r²SCAN+D3(BJ) run on ordered BiSbSe1.5Te1.5 in C2/m, monoclinic finished: cell volume per atom = 31 Å³/atom